Rb<sub>2</sub>N<sub>2</sub>Cl(10-1) (C2/m, monoclinic) by r2SCAN+rVV10 → surface formation energy 0.23 J m-2
LaYTe<sub>3</sub> (Cmcm, orthorhombic) by r2SCAN meta-GGA → crystallographic density D<sub>x</sub> 5.93 g/cm^3, energy relative to competing phases 8 meV/atom, cohesive energy 4.76 eV atom⁻¹
Tm<sub>10</sub>Pb<sub>4</sub>C<sub>3</sub> (I4/mmm, tetragonal) by r2SCAN meta-GGA (remark: 4f moments left out) → magnetic moment 0.00 Bohr magnetons per atom
antifluorite diberyllium carbide by r2SCAN meta-GGA → G 243 GPa, Young's modulus of elasticity 524 GPa [measured: Young's modulus = 314.4 GPa (CaF2 type)]